The (100) surface plane of sigma-Ta2Al (Al-terminated, with 2 Ta beneath) was studied in r²SCAN, where its outward displacement of the outermost Al atoms relative to the slab centre equals 0.04 angstrom.

Within r²SCAN, a neutral missing Mo atom (v_Mo) in Gd2Mo3O12 [P-421m] (site 4e at 0.21 0.71 0.64, Mo-rich) is found to have a formation energy before relaxation of 18.02 eV and a total magnetic moment change ΔM of 2 Bohr magnetons.